First-principles data

When gaseous S(NEtMe)2 (name: bis(ethylmethylamido)sulfur) is calculated with G0W0@ωB97X-D3(BJ)//ωB97X-D3(BJ), the binding energy of occupied level 13, counted from the highest, with levels of like energy grouped is 15.3 eV, the binding energy of occupied level 14, counted from the highest, with levels of like energy grouped is 15.8 eV, the binding energy of occupied level 15, counted from the highest, with levels of like energy grouped is 16.1 eV, the binding energy of occupied level 16, counted from the highest, with levels of like energy grouped is 16.5 eV, the binding energy of occupied level 17, counted from the highest, with levels of like energy grouped is 18.5 eV and the binding energy of occupied level 18, counted from the highest, with levels of like energy grouped is 19.9 eV.